DFT results

According to PBEsol ΔSCF on r2SCAN+rVV10 geometries, a C atom (in a molecule with no bond to the surface; bonded to 3 H and S) of intact adsorbed MeSO3H on amorphous SiO2 with 4.1 OH per nm² (coverage 0.69 per nm²) (remark: its lab check passed, but had no case like this; one small patch, and a learned potential made the glass; the surface is metastable, as it has a lower form) has a C 1s core-electron binding energy (CEBE) from the adsorbate-free substrate's vacuum level on a scale anchored to one measured line of 290.82 eV.